When trigonal SrIrO6I (space group P312) is calculated with SevenNet-l3i5 (machine-learned potential) (remark: without LO-TO splitting), the highest-frequency Γ mode without LO–TO splitting is 614 cm^-1.
When BaZnGa2Al (space group I-4m2) (+1% uniaxial strain along [001]) is calculated with DFT-r2SCAN, the average lateral strain is -0.316 %.